Calculated properties

- S1 Se1 V1, two-dimensional (2D) nanosheet, +0.5% biaxial strain in its plane: PBE+U (remark: doubtful) conduction band minimum below the vacuum level 6.25 eV